First-principles data

Within r2SCAN meta-GGA, PtZrSr (F-43m) is found to have a minimum plasma energy over polarizations of 4.24 eV, a solar absorption efficiency of a flat surface of 46 %, a quasi-static Q_LSPR (−ε_1/ε_2) at 633 nm of 0.74, a 633 nm reflectivity of 61 % and a luminous transmittance in daylight (10 nm film) of 50 %. ordered CaMg0.5Hg0.5 (Fm-3m) (wavelength: 555, thickness: 10) was studied in DFT (PBEsol), where its minimum plasma energy over polarizations equals 5.18 eV, its second-highest principal plasma energy divided by the highest equals 1, its 555 nm reflectivity equals 60 %, its quasi-static Q_LSPR (−ε_1/ε_2) at 555 nm equals 0.65, its perceptual lightness L* equals 83 and its a* (CIE 1976 L*a*b*) equals -3. SnNiLi (R-3m) (wavelength: 633, thickness: 10) was studied in DFT (PBEsol), where its minimum plasma energy over polarizations equals 2.52 eV, its 633 nm reflectivity equals 63 %, its quasi-static Q_LSPR (−ε_1/ε_2) at 633 nm equals 0.57, its perceptual lightness L* equals 81, its a* (CIE 1976 L*a*b*) equals 0.00 and its CIELAB b* equals 9. Within r2SCAN+rVV10, AlAgCl5 (I-4) is found to have a minimum plasma energy over polarizations of 0.17 eV, a solar absorption efficiency of a flat surface of 73 %, a quasi-static Q_LSPR (−ε_1/ε_2) at 633 nm of 0.00, a 633 nm reflectivity of 30 % and a variation of reflectance R with polarisation at 633 nm of 61 points. SnNa4Sb3 (Pmm2) (wavelength: 633, thickness: 10) was studied in DFT (PBE), where its minimum plasma energy over polarizations equals 1.98 eV, its transparency bandwidth above the lowest plasmon energy equals 0.40 eV, its 633 nm reflectivity equals 58 %, its quasi-static Q_LSPR (−ε_1/ε_2) at 633 nm equals 0.88, its perceptual lightness L* equals 80 and its a* (CIE 1976 L*a*b*) equals -4. Bi2BaLi2 (I4/mmm) (wavelength: 633, thickness: 10) was studied in DFT (PBE), where its minimum plasma energy over polarizations equals 1.33 eV, its transparency bandwidth above the lowest plasmon energy equals 0.00 eV, its 633 nm reflectivity equals 24 %, its quasi-static Q_LSPR (−ε_1/ε_2) at 633 nm equals 0.00, its perceptual lightness L* equals 65 and its a* (CIE 1976 L*a*b*) equals -6. Within r2SCAN+rVV10, AuKC3 (P-3m1) is found to have a minimum plasma energy over polarizations of 0.66 eV, a solar absorption efficiency of a flat surface of 57 %, a quasi-static Q_LSPR (−ε_1/ε_2) at 633 nm of 0.00 and a 633 nm reflectivity of 38 %. Within r2SCAN meta-GGA, Li6NiZn2Ge3 (Imm2) is found to have a minimum plasma energy over polarizations of 4.29 eV, a solar absorption efficiency of a flat surface of 47 %, a quasi-static Q_LSPR (−ε_1/ε_2) at 555 nm of 0.00, a 555 nm reflectivity of 33 %, a luminous transmittance in daylight (10 nm film) of 46 % and a variation of reflectance R with polarisation at 555 nm of 5 points. ZnPtLu (Pnma) (wavelength: 633, thickness: 10) was studied in DFT (PBEsol), where its minimum plasma energy over polarizations equals 3.16 eV, its second-highest principal plasma energy divided by the highest equals 0.88, its 633 nm reflectivity equals 55 %, its quasi-static Q_LSPR (−ε_1/ε_2) at 633 nm equals 0.22, its perceptual lightness L* equals 78 and its a* (CIE 1976 L*a*b*) equals 0.00. ThPoTe3 (P4/nmm) (wavelength: 1100, thickness: 10) was studied in r2SCAN meta-GGA, where its minimum plasma energy over polarizations equals 0.17 eV, its 1100 nm reflectivity equals 61 %, its quasi-static Q_LSPR (−ε_1/ε_2) at 1100 nm equals 0.55, its perceptual lightness L* equals 75, its a* (CIE 1976 L*a*b*) equals 2 and its CIELAB b* equals 7. Al2Pt2Mg (P-3m1) (wavelength: 633, thickness: 10) was studied in DFT (PBE), where its minimum plasma energy over polarizations equals 5.89 eV, its 633 nm reflectivity equals 44 %, its quasi-static Q_LSPR (−ε_1/ε_2) at 633 nm equals 0.14, its perceptual lightness L* equals 72, its a* (CIE 1976 L*a*b*) equals -2 and its CIELAB b* equals -9. Na2CN (R3m) was studied in r2SCAN+rVV10, where its minimum plasma energy over polarizations equals 1.39 eV, its solar absorption efficiency of a flat surface equals 61 %, its quasi-static Q_LSPR (−ε_1/ε_2) at 633 nm equals 0.50 and its 633 nm reflectivity equals 41 %. CaYPtZn (F-43m) (wavelength: 633, thickness: 10) was studied in DFT (PBEsol), where its minimum plasma energy over polarizations equals 5.56 eV, its 633 nm reflectivity equals 41 %, its quasi-static Q_LSPR (−ε_1/ε_2) at 633 nm equals 0.41, its perceptual lightness L* equals 64, its a* (CIE 1976 L*a*b*) equals 2 and its CIELAB b* equals 0.00. Within DFT (PBE), Be2Ta3 (P4/mbm) (wavelength: 633, thickness: 10) is found to have a minimum plasma energy over polarizations of 4.00 eV, a 633 nm reflectivity of 49 %, a quasi-static Q_LSPR (−ε_1/ε_2) at 633 nm of 0.10, a perceptual lightness L* of 72, an a* (CIE 1976 L*a*b*) of 4 and a CIELAB b* of 0.00. Within r2SCAN meta-GGA, BaPtSb (P-6m2) is found to have a minimum plasma energy over polarizations of 1.58 eV, a solar absorption efficiency of a flat surface of 52 %, a quasi-static Q_LSPR (−ε_1/ε_2) at 532 nm of 0.00, a 532 nm reflectivity of 49 %, a luminous transmittance in daylight (10 nm film) of 56 % and a variation of reflectance R with polarisation at 532 nm of 29 points. Cu2Ca3O4Br2 (I4/mmm) was studied in r2SCAN meta-GGA, where its minimum plasma energy over polarizations equals 0.07 eV, its solar absorption efficiency of a flat surface equals 71 %, its quasi-static Q_LSPR (−ε_1/ε_2) at 633 nm equals 0.00, its 633 nm reflectivity equals 14 % and its luminous transmittance in daylight (10 nm film) equals 91 %.